Computed values

| Formula | Space group | Theory | Result |
|---|---|---|---|
| WTl2O4 | C2, no. 5 | HSE06 | calculated bandgap energy 4.09 eV |
| IrCa2Sr | Cmcm, no. 63 | r2SCAN | V/N 31.1 Å³ per atom |
| AuLa2 | Pnma, no. 62 | r2SCAN+D4 | V/N 30.2 Å³ per atom |
| Ga3LaBaO7 | Cmm2, no. 35 | Boltzmann equation in r2SCAN | fractional contribution of intermode tunnelling to κ_ph at T = 300 K from the phonon Boltzmann equation in r2SCAN 26.17 %; ratio of largest to smallest principal lattice thermal conductivity at 300 K from the phonon Boltzmann equation at the r²SCAN level 1.17; lattice thermal conductivity along the least conductive direction at 300 K (BTE, r2SCAN) 1.68 W/(m K); r2SCAN Boltzmann-equation mean phonon linewidth relative to frequency at 300 K 3.75 %; r2SCAN BTE lattice thermal conductivity at 300 K, averaged over x, y and z 1.83 W/(m K) |